MACE-MPA-0 (machine-learned potential) predicts that the (110) face of zinc-blende CdO (10.9 Å thin film) has a surface energy per unit area of 0.7 J/m². Measurements on CdO (Fm-3m) find a mean surface energy of 0.5 J/m² (rough surface enthalpy from heat of dissolution of powder, heat of solution calorimetry).
PBE gives a 2D sheet of Hf2S2SeTe an electron affinity of 4.8 eV.
r2SCAN gives As2In4PSb (space group P-42m, tetragonal) a bulk elastic modulus of 54 GPa.
HSE06@PBE predicts that the (100) face of AgLi2Sb (space group Cmcm, orthorhombic) (8.1 Å thin film) has an electron affinity of 3.0 eV.
r2SCAN gives Nb substituting for Ti in TiGeO4 (space group C2/c) (1 in 4) a net μ_spin per cell of 1.001 Bohr magnetons and a largest single-site spin moment (m_max) of 0.387 Bohr magnetons.
rev-vdW-DF2 predicts that LiAgReI6 (space group R3) has an enthalpy of formation of -0.6 eV per atom.
PBE gives Mg4O5Zn (space group Immm, orthorhombic) (remark: doubtful) a directional harmonic mean hole mass ⟨1/m_h*⟩⁻¹ of 2.268 m_e.
HSE06@PBE predicts that the (010) surface of orthorhombic BaI2 (space group Pnma) (10.9 Å film) has an electron affinity of 2.2 eV.
MACE-MPA-0+D3(BJ) (machine-learned potential) predicts that YGa2AlN4 (space group Cmm2) has a bulk elastic modulus of 149 GPa.
HSE06@PBE gives the (110) face of MgO (8.8 Å thin film) an electron affinity of 2.2 eV. Measurements on MgO (Fm-3m) find an electron affinity of 0.85 eV.
PBEsol gives v_Te× (next to 1 Bi and 2 Sb) in a sheet of BiSbTe3 (20-site supercell) a thickness between the outermost atoms of 7.369 Å, a mean radial displacement of the defect's first coordination shell (positive outward) of -0.053 Å and a maximum host-atom displacement of 0.117 Å.
SevenNet-0 (machine-learned potential) predicts that LuScTaNbO8 (space group P2) has a bulk elastic modulus of 152 GPa.
CHGNet 0.3.0+D3(BJ) (machine-learned potential) predicts that Cd4STe3 (space group P-43m, cubic) has an elastic Debye temperature θ_D of 54.32 K.
PBEsol predicts that Al4CuZn (space group I422, tetragonal) has an electronic density of states near the Fermi level (within about 0.2 eV) of 0.276 states/eV per atom.
PBEsol predicts that v_Se× in a sheet of GaSe (-0.8% in-plane biaxial strain, 36-atom supercell) has a VBM depth below vacuum of 5.6 eV.
PBE predicts that v_B× (site 2 of 2) in Al3B2GaN6 (space group Cm, monoclinic) (36-site supercell) has a net μ_spin per cell of 1 Bohr magnetons and a largest single-site spin moment (m_max) of 0.169 Bohr magnetons.
revPBE gives Al3AsGa2P4 (space group Cm, monoclinic) a directional harmonic mean hole mass ⟨1/m_h*⟩⁻¹ of 0.280 m_e.
PBEsol gives Sn substituting for In in Zr2InC MAX phase (space group P63/mmc) (1 in 8) an electronic density of states near the Fermi level (within about 0.4 eV) of 0.310 states/eV per atom.
LDA predicts that v_Br× in BrSSb (space group Pnma, orthorhombic) (vs. pure elements, 24 atoms/cell) (remark: doubtful: it includes the strain energy of another functional's geometry) has a ΔE_f of 2.7 eV.
MACE-MPA-0 (machine-learned potential) predicts that the (11-20) surface of Sn2GeSTe2 (space group P3m1) (4.2 Å film) has a surface energy per unit area of 0.1 J/m².
HSE06@PBE gives the (111) face of Cl6Cs2Te (space group Fm-3m, cubic) (5.8 Å thin film) a calculated E_g (direct) of 3.692 eV.
PBE gives the (010) face of O4SiSn (space group Cmmm, orthorhombic) (6.4 Å thin film) (remark: doubtful: it includes the strain energy of another functional's geometry) a surface energy per unit area of 0.9 J/m².
HSE06 gives the (11-20) face of AlHSnSr (space group P3m1, trigonal) (8.9 Å thin film) a calculated band gap of 0.8 eV.
PBEsol gives the (101) face of L10 PdPt (11.4 Å thin film) an electronic density of states near the Fermi level (within about 0.2 eV) of 2.013 states/eV per atom.